First-principles data

According to r2SCAN, LuYGaSbO7 (Imma, No. 74) has a shear modulus of elasticity of 107 GPa and a Young modulus of 271 GPa.